Computed values

Task: estimate the DFT-PBEsol result for an atomically thin sheet of Ga3P2N.
Answer: electron affinity (EA) 3.70 eV

Q: What does DFT (LDA) give for B8N7Sb in Fmm2?
A: The average volume per atom is 10.2 Å3/atom.